1. Ti3Ni5 (space group P4/mmm): HSE06 hybrid DFT theoretical energy band gap 0.00 eV